First-principles data

Mg3BeSe4 (space group P-43m)
functional: LDA
calculated energy band gap: 2.7 eV

tetragonal Rb2ZnGeSe4 (space group #121)
functional: PBEsol
calculated energy band gap: 1.6 eV